Computed values

Calculations on BeCN2H(NH2) [Cc] with DFT (PBE) yield a volume of 12 Å^3/atom.
Calculations on ZrMnBe [Cmcm] with r2SCAN meta-GGA yield a volume of 15 Å^3/atom.